DFT results

r²SCAN predicts that Pd at the symmetric Σ7 [-111] tilt grain boundary on the (321) plane in bcc Mo (area per solute atom of 0.93 nm²) (remark: this method missed its lab check) has a solute segregation energy to the lowest-energy site from a substitutional site in bulk Mo (negative if bound) of -1.12 eV.